Q: What does PET-OMAD-S (machine-learned potential) give for monoclinic AsPd3Se (space group C2/m, #12)?
A: The bulk elastic modulus is 100 GPa.

Task: estimate the EAM (force field) result for tetragonal CoCuPt2 (space group P4/mmm, #123).
Answer: bulk elastic modulus 214 GPa

Task: estimate the MACE-MPA-0 (machine-learned potential) result for orthorhombic Co2NiPt6 (space group Fmmm, #69).
Answer: bulk elastic modulus 246 GPa

Q: What does SevenNet-l3i5 (machine-learned potential) give for orthorhombic Br3F4IRb4 (space group Amm2, #38)?
A: The bulk elastic modulus is 17 GPa.

Task: estimate the MACE-MPA-0 (machine-learned potential) result for triclinic Cl8KPbRb2Sn (space group P-1, #2).
Answer: bulk elastic modulus 7 GPa

Q: What does MACE-MPA-0 (machine-learned potential) give for orthorhombic Ag5Au3 (space group Pmm2, #25)?
A: The bulk elastic modulus is 97 GPa.

Q: What does GGA-PBEsol give for tetragonal AlMo2W (space group P4/mmm, #123)?
A: The bulk elastic modulus is 232 GPa.

Q: What does r²SCAN give for tetragonal ordered Mg0.5Cd1.5Sc3Ag (space group I4mm, #107)?
A: The bulk elastic modulus is 73 GPa.

Task: estimate the PET-MAD-S 1.6 (machine-learned potential) result for monoclinic As2Ga7P3Sb2 (space group Cm, #8).
Answer: bulk elastic modulus 64 GPa

Q: What does PET-OMAD-S (machine-learned potential) give for MgPdAu6 (space group I4/mmm)?
A: The bulk elastic modulus is 150 GPa.

Task: estimate the GGA-PBEsol result for orthorhombic CCrMn2 (space group Cmcm, #63).
Answer: bulk elastic modulus 326 GPa

Q: What does GGA-PBEsol give for trigonal Co8Ni4PdPt3 (space group P3m1, #156)?
A: The bulk elastic modulus is 238 GPa.

Q: What does rVV10 give for cubic Fe5Ge3 (space group Im-3m, #229)?
A: The bulk elastic modulus is 195 GPa.

Task: estimate the SevenNet-0 (machine-learned potential) result for orthorhombic CsIO3 (space group Pmn2_1, #31).
Answer: bulk elastic modulus 17 GPa

Q: What does PET-MAD-S 1.6 (machine-learned potential) give for monoclinic ordered FrBr0.4I0.6 (space group C2/m, #12)?
A: The bulk elastic modulus is 9 GPa.

Task: estimate the GGA-PBEsol result for Cd3Zn2Te5 (space group Cm).
Answer: bulk elastic modulus 44 GPa